We ran transition-state theory on optB88-vdW//r²SCAN+rVV10 on the reaction OH* + pyrrole → NC4H4* + H2O on methylated amorphous SiO2 (a model of SiOCH), with 2.8 Si-CH3 and 1.4 OH per nm² (1.45 nm² cell, gas at 10 Pa) (remark: r2SCAN+rVV10 missed its lab check on sticking probabilities; one patch of a glass that a learned potential made; the slab may have a lower form) and found that its log₁₀ of the net reaction rate per surface site (s⁻¹) at 150 °C, side reactions ignored is -14.6, its log₁₀ of the net reaction rate per surface site (s⁻¹) at 250 °C, side reactions ignored is -11.8, its log₁₀ of the net reaction rate per surface site (s⁻¹) at 350 °C, side reactions ignored is -10.0 and its log₁₀ of the net reaction rate per surface site (s⁻¹) at 450 °C, side reactions ignored is -8.6.

We ran transition-state theory with Eckart tunneling on ωB97M-V//ωB97X-D3(BJ) on the gas-phase oxidative addition Ir(acac) + H2O → IrH(acac)(OH) (acac: acetylacetonate) (remark: this method missed its lab check on rates; in ωB97M-V at 300 °C it's limited by collisions, so only an upper bound; overstated, as the saddle lies below the reactants; may be far slower at low pressure) and found that its log10 P$_{rxn}$ (per collision, T = 100 °C, high-pressure limit) is 0.0, its log10 P$_{rxn}$ (per collision, T = 200 °C, high-pressure limit) is 0.0, its log10 P$_{rxn}$ (per collision, T = 300 °C, high-pressure limit) is 0.0 and its log10 P$_{rxn}$ (per collision, T = 400 °C, high-pressure limit) is -0.2.

We ran r²SCAN on the Σ61 (650)[001] symmetric tilt grain boundary in fcc Cu (remark: not checked against measurements; a lower structure may exist; may depend on the cell's size) and found that its work of separation is 3.31 J m⁻².

When the conversion of adsorbed Ru(acac)3 and adsorbed atomic oxygen into adsorbed Ru(CH$_{3}$C(O)CHC(CH$_{2}$)O)(acac)2 and adsorbed OH on Ru(10$\bar{1}$1) (acac: acetylacetonate) is calculated with harmonic transition-state theory on RPBE//rev-vdW-DF2 (remark: close to its periodic image, so may depend on the cell's size; the barrier may be too low, as DFT didn't follow the whole path), the base-10 logarithm of the per-site forward rate constant in s⁻¹ at 200 °C and unit coverages is 4.0, the base-10 logarithm of the per-site forward rate constant in s⁻¹ at 300 °C and unit coverages is 5.5, the base-10 logarithm of the per-site forward rate constant in s⁻¹ at 400 °C and unit coverages is 6.6 and the 300 °C reverse rate constant per site at unit coverages, log10(k/s⁻¹) is 5.4.

We ran PBEsol ΔSCF on r²SCAN+rVV10 geometries on a Cl atom (no bond to the surface; accepting 4 H bonds from O) of reacted Si2Cl6 (split into Cl5Si2 (on O) and Cl (with no bond to the surface)) on amorphous HfO$_{2}$ bearing 6.7 OH groups per square nanometer (coverage 0.84 per nm²) (remark: not checked against measurements; one small patch, and a learned potential made the glass; other products may be lower) and found that its Cl 2p3/2 core-level shift (CLS) from the line of Cl bound to Si in gas-phase Si$_{2}$Cl$_{6}$ is -4.33 eV.

When a substitutional Ge impurity at the Al site (Ge$_{\mathrm{Al}}$) in corundum (Al$_{2}$O$_{3}$) (charge 0, spin 1/2, about C3 symmetry) is calculated with PBEsol on HSE06 geometries (remark: this charge is never the stable one), the N↑ − N↓ summed over all Al atoms is 0.03 electrons, the N↑ − N↓ summed over all Ge atoms is 0.36 electrons and the N↑ − N↓ summed over all O atoms is 0.61 electrons.

When CH$_{3}$C(N)N(ads) → CH$_{3}$CN(ads) + N(ads) on the Co(0001) surface is calculated with optB88-vdW//rev-vdW-DF2 (remark: not checked against measurements), the reaction energy with each species adsorbed separately is -0.33 eV.

We ran r²SCAN+rVV10 on B-doped layered hexagonal AlN (16.7% of cation sites, layers held flat) (clamped to the wurtzite phase's (0001) plane at 0% biaxial strain, one quasi-random Al40B8N48 cell) and found that its V per cation is 18.89 Å³, its c/a ratio is 1.587 and its σ$_{∥}$ (mean in-plane stress, tensile positive) is -16.1 GPa.

We ran DD-PBE0 on HSE06 geometries on a F–Au defect pair (F$_{\mathrm{i}}$–Au$_{\mathrm{Si}}$) in Si (charge +1, spin 1/2, about Cs symmetry, nucleus: Si with 3 Si at 2.34 Å and 1 Au at 2.46 Å, with the most spin) and found that its Voronoi spin population of the atom is 0.260 electrons.

When gaseous CoCp(PH3) (name: (cyclopentadienyl)(phosphine)cobalt) is calculated with ωB97M-V//ωB97X-D3(BJ), the E(cation, optimized) − E(cation, neutral geometry) is -0.22 eV.

When a vacancy–vacancy defect pair (Va$_{\mathrm{O}}$–Va$_{\mathrm{O}}$) in sinoite (Si$_{2}$N$_{2}$O) (in its lowest form at each charge) is calculated with r²SCAN (remark: not checked against measurements), the lowest principal value of the defect elastic dipole, q = +2, Fermi energy at the valence-band maximum (expansion positive) is -23.2 eV, the P$_{2}$ (principal elastic dipole components ordered P$_{1}$ ≤ P$_{2}$ ≤ P$_{3}$, positive = expansive), q = +2, E$_{F}$ = E$_{VBM}$ is -1.6 eV and the largest eigenvalue of the defect force-dipole tensor at charge +2, with the Fermi level at the valence band edge (positive when the defect expands the lattice) is 1.6 eV.

We ran r²SCAN with semicore states on an O atom (bonded to 2 In and 1 Ga at 1.82 to 2.16 Å) in non-crystalline InGaZnO$_{4}$ (defect-free, quenched sample 2) (remark: such values missed their lab check; a learned potential made the glass) and found that its ¹⁷O C_Q is 3.73 MHz.